We ran r2SCAN on CsW2CrO7 in P21 and found that its largest atomic spin magnetic moment is 3.730 μB.

We ran PBEsol on a sheet of TiSSe (on the lattice of SnSSe) and found that its average nearest-neighbour interatomic distance is 2.509 Å, its thickness d from the bottommost to the topmost atom is 2.682 Å and its average Ti-site bond length (6 nearest neighbors) is 2.538 Å.